First-principles data

formula	symmetry	method	formation energy per atom [eV/atom]	experiment
FeIrBr6	P-31c	r²SCAN+U+rVV10	-0.53	-
tetragonal chalcocite (Cu2S)	-	DFT-r2SCAN	-0.20	Cu2S (P21/c): formation enthalpy = -19 kcal/mol (crystalline, from alpha sulfur)